{"compound": "D019 WCo3", "system": "Nb replacing W, substituted fraction x = 1/6", "method": "PET-OMat-S (machine-learned potential)", "substitution energy [eV]": -0.3}
{"compound": "ScHf5N5", "space_group": "P-1", "method": "BEEF-vdW", "density of states within about 0.4 eV of the Fermi level [states/eV per atom]": 0.329}
{"compound": "WC-type vanadium(III) nitride", "space_group": "P-6m2", "method": "DFT-r2SCAN", "density of states within about 0.4 eV of the Fermi level [states/eV per atom]": 0.201, "shear modulus (Hill average) [GPa]": 279.7, "Young's modulus (Hill average) [GPa]": 665.4, "elastic constant C11 [GPa]": 671.6, "elastic constant C12 [GPa]": 200.6, "elastic constant C13 [GPa]": 131.0, "experimental value": "VN (Fm-3m): shear modulus = 159 GPa (isotropic average); VN (NaCl type, Fm-3m): Young's modulus = 357 GPa"}
{"compound": "Ti3Pd5", "space_group": "P4/mmm", "system": "Sn replacing Pd (next to 2 Pd and 8 Ti), substituted fraction x = 1/20", "method": "r2SCAN+D3(BJ)-ATM", "density of states within about 0.4 eV of the Fermi level [states/eV per atom]": 0.658}
{"compound": "Ta4WSe10", "space_group": "Cm", "system": "atomically thin sheet, 2-layer", "method": "r2SCAN+SOC", "work function [eV]": 5.4}
{"compound": "La5As4S", "space_group": "I4/mmm", "method": "TM", "remark": "doubtful: it includes the strain energy of another functional's geometry", "formation energy [eV/atom]": -1.8}
{"compound": "tetragonal TlS", "space_group": "I4/mcm", "system": "(100) surface, 7.7 Å film", "method": "DFT-HSE06", "ionization potential [eV]": 6.3}
{"compound": "HoTlS2", "space_group": "R-3m", "method": "WC", "remark": "not the ground state", "density of states within about 0.2 eV of the Fermi level [states/eV per atom]": 4.014, "mean Fermi velocity [10⁵ m/s]": 0.281, "spin polarisation near the Fermi level [%]": -98.64, "largest spin moment on one atom [μB]": 3.741}
{"compound": "carborundum", "space_group": "C2", "system": "Ga replacing Si (site 2 of 3), substituted fraction x = 1/15", "method": "r2SCAN+D3(BJ)", "density of states within about 0.4 eV of the Fermi level [states/eV per atom]": 0.141}
{"compound": "lanthanum sesquioxide(0001) surface", "space_group": "R-3c", "system": "slab thickness = 5.1 Å", "method": "DFT-HSE06", "ionization potential [eV]": 4.1}
{"compound": "Ir2In5(001) surface", "space_group": "C2/c", "system": "slab thickness = 7.6 Å", "method": "r2SCAN+SOC", "density of states within about 0.2 eV of the Fermi level [states/eV per atom]": 0.427}
{"compound": "Mg8In", "space_group": "I4/mmm", "system": "neutral N interstitial, 27-atom cell, Mg-rich", "method": "DFT-PBEsol", "formation energy [eV]": -1.3}
{"compound": "Ruddlesden-Popper Ba2ZrO4", "system": "Hf replacing Ba, substituted fraction x = 1/10", "method": "DFT-r2SCAN", "remark": "doubtful: the moment doesn't fit the electron count, so bands are partly filled on this k-mesh", "net spin moment of the cell [μB]": 0.860, "largest spin moment on one atom [μB]": 0.075}
{"compound": "CrIrAl2", "space_group": "Fm-3m", "system": "(110) surface, 8.5 Å film", "method": "DFT (LDA)", "remark": "doubtful: it includes the strain energy of another functional's geometry", "surface energy [J/m2]": 2.1}
{"compound": "ScNb2Si2", "space_group": "P4/mbm", "system": "neutral Nb antisite on the Sc site, relative to the pure elements, supercell of 30 atoms", "method": "DFT (LDA)", "remark": "doubtful: it includes the strain energy of another functional's geometry", "formation energy [eV]": 0.5}
{"compound": "Ta4Sn8Pt4PSe31", "space_group": "P3m1", "method": "r2SCAN+rVV10", "density of states within about 0.4 eV of the Fermi level [states/eV per atom]": 0.247}
{"compound": "CaY2O2", "space_group": "I4/mmm", "method": "DFT-r2SCAN", "formation energy [eV/atom]": -2.5}
{"compound": "CrTi2Te4(110) surface", "space_group": "C2/m", "system": "slab thickness = 3.6 Å", "method": "DFT-HSE06", "largest spin moment on one atom [μB]": 3.915}
{"compound": "Be2Ru", "space_group": "P63/mmc", "system": "neutral Be monovacancy (site 2 of 2), 36-atom cell, Be-rich growth conditions", "method": "PET-OMat-S (machine-learned potential)", "formation energy [eV]": 2.0}
{"compound": "CdZn4Se2Te3", "space_group": "Cm", "system": "(010) surface, 8.5 Å film", "method": "DFT-PBEsol", "surface energy [J/m2]": 0.3}
{"compound": "CuCoSnS4", "space_group": "Imma", "system": "Al replacing Co, substituted fraction x = 1/4", "method": "DFT-HSE06", "calculated widest gap near the Fermi level [eV]": 1.422, "calculated gap between filled and empty levels [eV]": 1.422}
{"compound": "Ti4NiGe3", "space_group": "I4/mcm", "method": "HISS", "magnetic moment [μB/atom]": 0.5}
{"compound": "Cd2Zn5S6Se", "space_group": "R3m", "system": "neutral S vacancy (site 5 of 6), 42-atom cell", "method": "DFT-HSE06", "mean outward shift of the defect site's first shell of neighbours [Å]": -0.179, "largest shift of a host atom [Å]": 0.892}
{"compound": "BaPt4Si4(100) surface", "space_group": "I4/m", "system": "slab thickness = 12.7 Å", "method": "r2SCAN+SOC", "remark": "doubtful: it includes the strain energy of another functional's geometry", "surface energy [J/m2]": 1.3}